## Ag2InGaS4 in I-4
MPB, on r²SCAN with the gap of HSE06 results
minimum pitch between two waveguides at 1550 nm: 1654 nm